Relaxed structures from a DFT study of the aqueous cleavage of the Zn-O bond of Zn(OH)(H2O)2-OIn(OH)2(H2O) (a cluster model of an oxide of In, Ga, Zn or Sn, such as IGZO or ITO) by oxalic acid; 3 further explicit waters

They can include metastable forms and fragments. Learned potentials proposed many of the starting structures.

An intermediate (2 C, 17 H, 1 In, 14 O and 1 Zn atoms, singlet), relaxed in B3LYP-D4 in a continuum of water:
35
pbc="F F F"
O -1.72 -1.399 0.974
In -1.564 -0.2 -0.957
O -0.207 -1.565 -1.898
O -3.397 -0.855 -1.679
O 0.105 0.8 -0.011
Zn 1.692 -0.248 0.624
O 2.979 0.498 -0.89
O 1.711 -2.083 -0.302
O -1.182 1.268 -2.72
O 0.35 -0.683 4.454
C 0.944 -0.555 3.378
O 0.561 -1.011 2.247
C 2.304 0.236 3.335
O 2.798 0.423 2.168
O 2.806 0.622 4.395
O -1.133 2.036 2.043
O 1.355 0.242 -3.047
O -2.808 1.472 0.016
H -1.26 2.205 -2.477
H -0.66 -2.261 -2.396
H 2.476 0.463 -1.749
H -3.255 -1.612 -2.266
H 3.226 1.427 -0.764
H 0.932 -2.016 -0.966
H 1.481 -2.797 0.313
H -0.537 1.564 1.404
H -0.24 1.13 -2.987
H -3.709 1.188 0.241
H -0.937 -1.27 1.581
H 1.725 0.009 -3.911
H -1.199 1.448 2.811
H 0.837 -0.557 -2.734
H 0.406 1.515 -0.593
H -2.509 -1.176 1.494
H -2.373 1.742 0.87

An intermediate (2 C, 17 H, 1 In, 14 O and 1 Zn atoms, singlet), relaxed in B3LYP-D4 in a continuum of water:
35
pbc="F F F"
O -2.145 -1.217 0.798
In -1.791 0.245 -0.926
O -0.635 -1.159 -2.064
O -3.698 0.03 -1.706
O -0.088 0.875 0.15
Zn 1.369 -0.379 0.886
O 1.197 0.572 -2.859
O 0.953 -2.089 -0.276
O -1.18 1.935 -2.428
O -0.854 -0.298 4.327
C -0.016 -0.255 3.417
O -0.006 -1.006 2.381
C 1.149 0.804 3.496
O 1.891 0.891 2.466
O 1.264 1.476 4.533
O 3.013 -1.653 1.683
O 2.743 0.369 -0.606
O -2.834 1.933 0.323
H -0.296 1.658 -2.77
H -1.17 -1.731 -2.632
H 1.614 0.412 -3.719
H 3.569 -2.064 1.002
H 0.567 -0.192 -2.702
H 1.749 -2.448 -0.695
H 0.328 -1.827 -1.034
H -3.686 -0.669 -2.377
H -1.764 1.975 -3.203
H 3.625 -1.125 2.221
H -1.411 -1.184 1.474
H 2.247 0.492 -1.458
H -3.768 1.754 0.522
H 3.101 1.243 -0.385
H 0.337 1.615 -0.306
H -2.968 -1.049 1.283
H -2.405 2.065 1.184

An intermediate (2 C, 17 H, 1 In, 14 O and 1 Zn atoms, singlet), relaxed in B3LYP-D4 in a continuum of water:
35
pbc="F F F"
O 0.708 3.511 1.534
In 0.196 1.809 0.449
O -0.563 3.265 -1.227
O 2.025 1.341 -0.557
O -0.819 0.356 -0.75
Zn -0.155 -1.447 -1.242
O 1.588 -0.647 -2.152
O -0.479 -2.393 -3.085
O 0.994 -2.36 0.21
O -0.927 -1.7 2.035
C -2.05 -1.502 1.486
O -2.821 -0.537 1.71
C -2.494 -2.529 0.423
O -1.816 -2.559 -0.659
O -3.473 -3.253 0.673
O 2.936 -0.615 0.941
O -1.825 1.94 1.549
O 0.709 0.401 2.152
H 1.53 3.88 1.178
H -1.232 2.857 -1.802
H 1.433 -0.358 -3.064
H 2.524 2.126 -0.823
H 1.815 0.191 -1.627
H -1.392 -2.693 -3.22
H -0.238 -1.896 -3.884
H -1.771 0.36 -0.578
H 0.399 -2.314 0.997
H 0.06 -0.354 2.203
H 1.79 -1.82 0.451
H 3.883 -0.686 1.127
H 2.797 0.175 0.339
H -1.738 2.364 2.418
H 1.579 -0.017 1.951
H -0.976 4.074 -0.88
H -2.196 1.029 1.72

An intermediate (2 C, 17 H, 1 In, 14 O and 1 Zn atoms, singlet), relaxed in B3LYP-D4 in a continuum of water:
35
pbc="F F F"
O 2.15 3.095 1.015
In 0.93 1.616 0.199
O 0.927 3.04 -1.646
O 2.418 0.274 -0.559
O -0.546 0.547 -0.923
Zn -0.684 -1.426 -1.105
O -0.915 2.731 1.042
O -0.073 -2.481 0.561
O 2.381 -1.595 1.281
O -1.603 -0.828 2.095
C -2.528 -0.287 1.421
O -2.846 0.927 1.447
C -3.316 -1.203 0.462
O -2.677 -1.658 -0.545
O -4.51 -1.437 0.716
O -1.313 -2.455 -2.819
O 1.262 -1.572 -1.937
O 0.743 0.431 2.124
H 2.42 2.824 1.905
H 0.131 2.946 -2.195
H -0.691 3.221 1.849
H 3.204 -2.041 1.528
H -1.634 2.088 1.297
H 0.866 -2.283 0.813
H -0.623 -2.073 1.274
H -1.416 0.962 -0.843
H 3.222 0.732 -0.844
H -0.164 0.021 2.2
H 2.595 -0.93 0.561
H -2.264 -2.374 -3.001
H -0.861 -2.251 -3.654
H 1.277 -1.384 -2.888
H 1.366 -0.33 2.078
H 0.975 3.983 -1.415
H 1.799 -0.831 -1.496

An intermediate (2 C, 17 H, 1 In, 14 O and 1 Zn atoms, singlet), relaxed in B3LYP-D4 in a continuum of water:
35
pbc="F F F"
O 2.576 3.1 0.998
In 1.188 1.651 0.454
O 0.988 3.055 -1.415
O 2.354 0.077 -0.392
O -0.477 0.702 -0.458
Zn -0.696 -1.223 -1.051
O -0.505 2.738 1.61
O 0.753 -1.965 0.384
O -2.087 -0.605 -2.624
O -2.336 -1.76 0.109
C -2.731 -1.396 1.265
O -3.795 -1.756 1.801
C -1.814 -0.444 2.061
O -0.734 -0.942 2.499
O -2.201 0.739 2.22
O -0.85 -3.219 -1.917
O 0.987 -0.896 -2.384
O 1.35 0.635 2.51
H 2.895 2.905 1.891
H 1.812 3.507 -1.661
H -0.168 3.209 2.389
H -2.449 -1.352 -3.128
H -1.131 2.041 1.957
H 1.495 -1.315 0.267
H 0.331 -1.738 1.242
H -1.319 1.11 -0.217
H 3.309 0.216 -0.311
H 0.543 0.046 2.629
H -1.662 -0.039 -3.288
H -0.011 -3.706 -1.883
H -1.477 -3.764 -1.415
H 1.662 -0.507 -1.745
H 2.115 0.037 2.538
H 0.706 2.573 -2.21
H 1.38 -1.714 -2.723

The products' complex (2 C, 17 H, 1 In, 14 O and 1 Zn atoms, singlet), relaxed in B3LYP-D4 in a continuum of water:
35
pbc="F F F"
O -0.537 -1.931 0.704
In 1.373 -1.356 0.03
O -2.304 -0.183 1.145
O 3.424 -1.128 -0.377
O 0.685 -0.494 -1.781
Zn -2.416 1.106 -0.415
O 2.122 -2.319 2.071
O 1.541 -3.517 -0.865
O -1.683 0.255 -2.094
O 0.155 4.127 0.524
C -0.748 3.349 0.204
O -0.639 2.077 0.098
C -2.183 3.908 -0.112
O -3.065 3.025 -0.394
O -2.375 5.128 -0.068
O 1.288 0.6 1.147
O -4.453 0.528 -0.798
O 3.888 1.242 0.7
H -0.473 -2.526 1.466
H -3.133 -0.658 1.308
H 1.54 -2.109 2.821
H 3.838 0.348 0.241
H 2.997 -1.982 2.327
H 0.894 -4.133 -0.483
H 2.408 -3.933 -0.724
H 1.046 -0.95 -2.555
H -0.697 -0.09 -1.985
H 3.942 -1.826 0.05
H -2.21 -0.496 -2.404
H 0.611 1.218 0.75
H 2.173 1.034 1.045
H -4.575 -0.381 -1.115
H 4.048 1.886 -0.005
H -1.574 -0.912 0.988
H -4.908 1.09 -1.447

The products' complex (2 C, 17 H, 1 In, 14 O and 1 Zn atoms, singlet), relaxed in B3LYP-D4 in a continuum of water:
35
pbc="F F F"
O -2.192 -0.096 0.348
In -1.563 0.106 -1.84
O 3.684 -1.124 1.365
O -0.271 -1.536 -1.645
O -0.025 1.534 -1.516
Zn 1.699 -0.274 1.427
O 0.79 -1.983 0.639
O -1.12 -0.036 -4.148
O 1.6 -1.249 3.402
O -0.966 2.708 2.317
C -0.032 1.91 2.188
O -0.131 0.715 1.737
C 1.424 2.341 2.597
O 2.334 1.481 2.369
O 1.588 3.461 3.104
O -3.203 -1.554 -2.308
O 2.076 0.492 -0.496
O -3.186 1.332 -2.3
H 1.307 -2.174 3.373
H 4.07 -1.25 2.247
H 4.323 -0.572 0.885
H -0.662 -2.34 -2.015
H 0.099 -2.328 1.223
H -1.361 0.776 -4.625
H -0.181 -0.183 -4.35
H -4.098 -1.177 -2.306
H 0.965 -0.804 3.986
H -2.894 2.255 -2.264
H -1.452 0.242 0.941
H 1.232 0.918 -0.906
H 0.337 -1.818 -0.269
H 2.347 -0.198 -1.12
H -0.343 2.241 -0.935
H -2.967 0.452 0.548
H -3.227 -2.27 -1.652

The products' complex (2 C, 17 H, 1 In, 14 O and 1 Zn atoms, singlet), relaxed in B3LYP-D4 in a continuum of water:
35
pbc="F F F"
O -1.298 -1.326 0.498
In -1.4 -0.318 -1.542
O 4.526 -0.621 0.718
O 0.386 -1.286 -2.196
O -0.313 1.418 -1.041
Zn 2.512 -0.079 0.656
O 2.073 -1.802 -0.381
O -2.873 0.328 2.021
O -1.861 0.826 -3.536
O -0.484 1.083 3.114
C 0.583 0.774 2.565
O 0.746 -0.182 1.731
C 1.882 1.596 2.878
O 2.889 1.304 2.151
O 1.851 2.446 3.776
O -2.825 -1.648 -2.292
O 2.187 1.216 -0.872
O -3.203 0.905 -0.622
H -1.179 1.481 -3.763
H 4.716 -1.558 0.546
H 4.994 -0.398 1.539
H 0.163 -2.084 -2.698
H 1.706 -2.5 0.183
H -2.039 0.608 2.477
H -3.558 0.264 2.703
H -2.835 -2.441 -1.736
H -1.929 0.244 -4.31
H -4.046 0.514 -0.906
H -0.502 -0.96 0.979
H 1.148 1.316 -0.968
H 1.361 -1.625 -1.122
H 2.506 0.888 -1.727
H -0.657 1.828 -0.234
H -2.046 -1.004 1.049
H -3.181 0.794 0.362

The reactants' complex (2 C, 17 H, 1 In, 14 O and 1 Zn atoms, singlet), relaxed in B3LYP-D4 in a continuum of water:
35
pbc="F F F"
O 1.571 3.344 1.353
In 1.035 1.646 0.262
O 1.37 2.866 -1.711
O 2.904 0.634 0.186
O 0.116 0.206 -1.024
Zn 0.392 -1.743 -1.11
O -1.641 -2.099 -1.642
O 0.005 -2.74 0.661
O 2.447 -1.656 -0.791
O -4.332 0.293 2.732
C -3.356 0.609 2.018
O -2.871 1.771 1.886
C -2.67 -0.522 1.23
O -1.658 -1.056 1.783
O -3.152 -0.839 0.117
O -1.053 2.568 0.207
O 0.831 -2.865 -2.822
O 0.5 0.46 2.126
H 2.517 3.298 1.556
H 2.117 3.485 -1.652
H -2.241 -1.683 -0.953
H 3.538 1.128 -0.356
H -1.87 -3.041 -1.659
H 0.768 -2.764 1.259
H -0.688 -2.169 1.119
H -0.812 0.439 -1.173
H 2.782 -2.33 -0.18
H 0.392 1.037 2.899
H 2.692 -0.735 -0.382
H -1.022 3.523 0.375
H -1.733 2.197 0.86
H 0.195 -2.797 -3.553
H -0.34 -0.074 2.063
H 1.562 2.303 -2.479
H 1.705 -2.694 -3.209
